DFT results

Within DD-PBE0 on HSE06 geometries, the B_{Mg}–Na_{Mg} center in MgO (magnesium oxide) (charge +1, spin 1/2, about C1 symmetry, nucleus: Na with 6 O at 2.20 to 2.28 Å, part of the defect, 2.27 Å from the atom with the most spin) is found to have a quadrupole coupling eQVzz/h of ²³Na of -3.03 MHz and a net spin on the atom (in its Voronoi cell) of 0.003 electrons.